Computed values

Task: estimate the r2SCAN-D4/SMD//B3LYP-D4 result for aqueous Si-N bond scission in Si(OH)F<sub>2</sub>-NHSiH<sub>3</sub> (a cluster representing silicon nitride) by HF in the presence of H<sub>3</sub>O⁺ (extra explicit H2O: 3, etchant: 1 mol/L, preassociated, mechanism: associative) (remark: this method missed its lab check).
Answer: G(reactant complex) − G(separated reactants) at 25 °C 23.5 kJ mol⁻¹, free energy of activation from the separated reactants to the first transition state at 25 °C (Si–F bond formation with 2 hydrogen transfers) 46.1 kJ mol⁻¹, G<sub>rel</sub> of the 1st intermediate (adduct, T = 25 °C, referenced to separated reactants) 18.6 kJ mol⁻¹, G(INT2, adduct) − G(separated reactants) at 25 °C -21.8 kJ mol⁻¹ and ΔG of the product complex vs. separated reactants (25 °C) -52.9 kJ mol⁻¹

Task: estimate the ωB97M-V/SMD//B3LYP-D4 result for the aqueous-phase reaction of H2O with Si(SiH<sub>3</sub>)(OH)<sub>2</sub>-SiH<sub>3</sub> (Si cluster model) that breaks the Si-Si bond (direct pathway with no adduct intermediate, in pure water, 3 extra water molecules treated explicitly) (remark: this method missed its lab check).
Answer: overall free-energy barrier ΔG‡ (25 °C, largest climb from the reactants or any earlier minimum) 86.9 kJ mol⁻¹ and log10 k (Eyring, per bond, k in s⁻¹, 25 °C, pure water) -2.4

Q: What does TASK on r2SCAN geometries give for 4H-SiC (space group P6₃mc) in which N replaces 2.78% of the C atoms (1.3×10²¹ cm⁻³) (neutral dopant in a periodic supercell, hexagonal site with 4 Si neighbors, undoped r2SCAN lattice parameters, 3m site symmetry, without SOC) (remark: not checked against measurements; another form is close in energy, and other methods may prefer it)?
A: The doping-induced valence band edge shift (aligned at the host cores) is -0.059 eV, the VBM spectral weight is 95 %, the N-projected weight of the valence-band edge is 0.6 %, the host-core-aligned shift of the conduction band minimum (CBM) with doping is -0.062 eV, the spectral weight P<sub>Km</sub>(k) of the conduction band edge state is 100 % and the fraction of the conduction band edge state on nitrogen is 0.9 %.

Q: What does RPBE//rev-vdW-DF2 give for CH<sub>3</sub>NH<sub>2</sub>(ads) → CH<sub>3</sub>(ads) + NH<sub>2</sub>(ads) on mixed-terminated (Al/Ni) NiAl(110) (remark: not checked against measurements)?
A: The reaction energy relative to isolated adsorbed species, without coadsorbate interactions is 0.64 eV.